Calculated properties

According to r²SCAN, the (110) surface plane of cubic Co₇Ni in Fm-3m (Co₃Ni termination above 4 Co) has an E_vac − EF of 4.4 eV.
According to r²SCAN, the (10-10) surface plane of hexagonal ZrAuZn₄ in P6/mmm (2 Zn termination above ZrAu) has an E_vac − EF of 4.2 eV.
At the r²SCAN level, the (010) surface plane of orthorhombic La₆PtAg₅ in Cmmm (Ag termination above Ag and 2 La) shows an E_vac − EF of 2.9 eV.
According to r²SCAN, the (110) surface plane of tetragonal Er₅Au₂Bi in I4/mcm (Er₂Bi₂ termination above 2 Er) has an E_vac − EF of 3.3 eV.
At the r²SCAN level, the (011) surface plane of orthorhombic ordered W₀.₇₅Mo₀.₂₅ in Immm (Mo termination above W) shows an E_vac − EF of 3.8 eV.
According to r²SCAN, the (102) surface plane of tetragonal KCu₄S₃ in P4/mmm (Cu termination above Cu and S) has an E_vac − EF of 4.7 eV.
At the r²SCAN level, the (011) surface of YCo3P2 in Pmmn (ending in CoP over Co) shows an E_vac − EF of 4.2 eV.
At the r²SCAN level, the (131) surface of Sc5TiN6 in C2/m (ending in Sc5TiN6 over Sc5TiN6) shows an E_vac − EF of 2.5 eV.
At the r²SCAN level, the (0001) surface plane of hexagonal ordered Sc₁.₅Al₀.₅N in P6₃/mmc (Al termination above Sc) shows an E_vac − EF of 4.5 eV.
At the r²SCAN level, the (10-11) surface plane of π-phase Mg₃FeAl₉Si₅ (Si termination above Al) shows an E_vac − EF of 4.3 eV.
According to r²SCAN, the (001) surface plane of tetragonal Ta₅Mn in P4/mmm (Ta termination above Mn) has an E_vac − EF of 4.2 eV.
At the r²SCAN level, the (010) surface of CaLa3O4Se3 in Amm2 (ending in CaLa3O4Se3 over CaLa3O4Se3) shows an E_vac − EF of 3.3 eV.